Computed values

Q: What does HSE06 on r2SCAN geometries give for an O atom (bonded to 3 In and 1 Zn; 3.45 Å from the defect) at interstitial H (charge +1; as a hydroxyl; nearest metals Zn at 2.4 Å, Zn at 2.5 Å, In at 2.6 Å, Ga at 2.9 Å and In at 3.0 Å) in amorphous InGaZnO4 generated with a cooling rate of 3 K/ps (remark: such values missed their lab check; a learned potential made the glass; includes a lasting rearrangement of the glass)?
A: The ¹⁷O quadrupolar coupling constant C_Q is 3.41 MHz.

Q: What does LAK on r2SCAN geometries give for an O atom (bonded to 2 In and 1 Ga; 3.51 Å from the defect) at an O vacancy holding one H (charge -1; as H on metal; the missing O was bonded to 1 In, 2 Ga and 1 Zn; nearest metals Ga at 1.3 Å, In at 1.7 Å, Zn at 2.7 Å, Ga at 3.1 Å and Zn at 3.3 Å) in amorphous InGaZnO_x (In/Ga/Zn molar ratio 2/1/3) (remark: such values missed their lab check; a learned potential made the glass; metals trap two of the electrons, and in HSE06 such forms are almost never as stable as charge +1)?
A: The ¹⁷O quadrupolar coupling constant C_Q is 3.87 MHz.

Task: estimate the r2SCAN result for an O atom (bonded to 3 Ga at 1.85 to 1.87 Å) in amorphous InGaZnO_x (In/Ga/Zn molar ratio 3/2/1) (pristine, quenched model 1) (remark: such values missed their lab check; a learned potential made the glass).
Answer: ¹⁷O quadrupolar coupling constant C_Q 4.73 MHz and EFG asymmetry parameter η 0.22

Q: What does r2SCAN give for an O atom (bonded to 1 In and 2 Ga at 1.83 to 2.11 Å) in amorphous InGaZnO_x (In/Ga/Zn molar ratio 1/4/1) (pristine, quenched model 2) (remark: such values missed their lab check; a learned potential made the glass)?
A: The ¹⁷O quadrupolar coupling constant C_Q is -4.52 MHz and the EFG asymmetry parameter η is 0.80.

Task: estimate the LAK on r2SCAN geometries result for an O atom (bonded to 3 Ga; 3.45 Å from the defect) at interstitial H (charge -1; as a hydroxyl; nearest metals Ga at 2.5 Å, Ga at 2.5 Å, Ga at 2.7 Å, Ga at 3.0 Å and Ga at 3.1 Å) in a-InGaO (In:Ga = 1:5) (remark: such values missed their lab check; a learned potential made the glass; metals trap two of the electrons, and in HSE06 such forms are almost never as stable as charge +1; includes a lasting rearrangement of the glass).
Answer: ¹⁷O quadrupolar coupling constant C_Q 3.97 MHz

Q: What does HSE06 on r2SCAN geometries give for an O atom (bonded to 2 In, 1 Ga and 1 Zn; 2.90 Å from the defect) at an O vacancy holding two H (charge 0; as two H on metals; the missing O was bonded to 3 In; nearest metals In at 2.0 Å, In at 2.4 Å, In at 2.5 Å, In at 2.6 Å and In at 3.1 Å) in amorphous In-Ga-Zn oxide (In:Ga:Zn = 5:1:6) (remark: such values missed their lab check; a learned potential made the glass; includes a lasting rearrangement of the glass; the sign means little, as η is near 1)?
A: The ¹⁷O quadrupolar coupling constant C_Q is -1.53 MHz.

Task: estimate the r2SCAN result for an O atom (bonded to 3 In and 1 Zn; 3.10 Å from the defect) at an O vacancy holding one H (charge -1; as H on metal; the missing O was bonded to 1 In, 1 Ga and 2 Zn; nearest metals Zn at 1.6 Å, In at 2.0 Å, In at 2.2 Å, Zn at 2.3 Å and Ga at 3.0 Å) in amorphous InGaZnO_x (In/Ga/Zn molar ratio 4/2/3) (remark: such values missed their lab check; a learned potential made the glass; it may ionize in a larger cell; metals trap two of the electrons, and in HSE06 such forms are almost never as stable as charge +1).
Answer: ¹⁷O quadrupolar coupling constant C_Q 2.73 MHz and EFG asymmetry parameter η 0.57

Task: estimate the HSE06 on r2SCAN geometries result for an O atom (bonded to 2 In and 1 Zn at 1.98 to 2.21 Å) in amorphous In-Ga-Zn oxide (In:Ga:Zn = 3:1:2) (defect-free, quenched sample 1) (remark: such values missed their lab check; a learned potential made the glass).
Answer: ¹⁷O quadrupolar coupling constant C_Q 3.95 MHz

Task: estimate the LAK on r2SCAN geometries result for an O atom (bonded to 4 Zn; 2.76 Å from the defect) at an O vacancy holding two H (charge 0; as two H on metals; the missing O was bonded to 2 Ga and 1 Zn; nearest metals Zn at 1.9 Å, Ga at 1.9 Å, Ga at 2.1 Å, Ga at 3.0 Å and Ga at 3.1 Å) in amorphous InGaZnO_x (In/Ga/Zn molar ratio 1/1/4) (remark: such values missed their lab check; a learned potential made the glass; includes a lasting rearrangement of the glass).
Answer: ¹⁷O quadrupolar coupling constant C_Q -1.87 MHz

Task: estimate the HSE06 on r2SCAN geometries result for an O atom (bonded to 3 In and 1 Zn; 2.65 Å from the defect) at interstitial H (charge -1; as a hydroxyl; nearest metals Zn at 2.6 Å, In at 2.7 Å, In at 2.8 Å, Zn at 2.9 Å and In at 3.1 Å) in amorphous In-Zn oxide (In:Zn = 2:1) (remark: such values missed their lab check; a learned potential made the glass; it may ionize in a larger cell; metals trap two of the electrons, and in HSE06 such forms are almost never as stable as charge +1).
Answer: ¹⁷O quadrupolar coupling constant C_Q 3.79 MHz

Q: What does r2SCAN give for an O atom (bonded to 3 In; 3.09 Å from the defect) at an O vacancy holding two H (charge 0; as two H on metals; the missing O was bonded to 4 In; nearest metals In at 2.0 Å, In at 2.1 Å, In at 2.9 Å, In at 3.2 Å and In at 3.6 Å) in non-crystalline In2O3 (remark: such values missed their lab check; a learned potential made the glass; the structure isn't a minimum in HSE06)?
A: The ¹⁷O quadrupolar coupling constant C_Q is 5.15 MHz and the EFG asymmetry parameter η is 0.60.

Task: estimate the LAK on r2SCAN geometries result for an O atom (bonded to 2 Ga and 1 Zn; 2.73 Å from the defect) at an O vacancy (charge 0; the missing O was bonded to 2 Ga and 1 Zn; nearest metals Ga at 1.3 Å, Ga at 1.3 Å, Zn at 3.0 Å, Zn at 3.0 Å and Zn at 3.5 Å) in amorphous InGaZnO_x (In/Ga/Zn molar ratio 1/3/6) (remark: such values missed their lab check; a learned potential made the glass; includes a lasting rearrangement of the glass).
Answer: ¹⁷O quadrupolar coupling constant C_Q 5.22 MHz

Q: What does r2SCAN with semicore states give for an O atom (bonded to 5 Zn at 2.02 to 2.26 Å) in a-InZnO (In:Zn = 1:2) (pristine, quenched model 2) (remark: such values missed their lab check; a learned potential made the glass)?
A: The ¹⁷O quadrupolar coupling constant C_Q is 1.97 MHz.

Q: What does LAK on r2SCAN geometries give for an O atom (bonded to 2 In, 1 Ga and 1 Zn; 3.43 Å from the defect) at an O vacancy (charge +2; the missing O was bonded to 2 In and 2 Zn; nearest metals Zn at 2.0 Å, In at 2.4 Å, In at 2.4 Å, Zn at 3.0 Å and Ga at 3.4 Å) in amorphous InGaZnO_x (In/Ga/Zn molar ratio 1/1/2) (remark: such values missed their lab check; a learned potential made the glass; includes a lasting rearrangement of the glass)?
A: The ¹⁷O quadrupolar coupling constant C_Q is 2.41 MHz.

Q: What does LAK on r2SCAN geometries give for an O atom (bonded to 2 In and 1 Ga; to 3 In and 1 Ga without the defect; 3.06 Å from the defect) at an O vacancy holding one H (charge -1; as H on metal; the missing O was bonded to 2 In and 1 Ga; nearest metals In at 1.4 Å, In at 1.9 Å, Ga at 2.2 Å, In at 3.4 Å and In at 3.4 Å) in a-InGaO (In:Ga = 2:1) (remark: such values missed their lab check; a learned potential made the glass; metals trap two of the electrons, and in HSE06 such forms are almost never as stable as charge +1; the sign means little, as η is near 1)?
A: The ¹⁷O quadrupolar coupling constant C_Q is 4.40 MHz.

Task: estimate the LAK on r2SCAN geometries result for an O atom (bonded to 1 Ga and 2 Zn; 3.47 Å from the defect) at an O vacancy holding one H (charge +1; as H on metal; the missing O was bonded to 1 In and 2 Ga; nearest metals Ga at 2.1 Å, Ga at 2.4 Å, In at 2.7 Å, Zn at 3.2 Å and Zn at 3.2 Å) in amorphous InGaZnO_x (In/Ga/Zn molar ratio 2/1/2) (remark: such values missed their lab check; a learned potential made the glass).
Answer: ¹⁷O quadrupolar coupling constant C_Q 5.26 MHz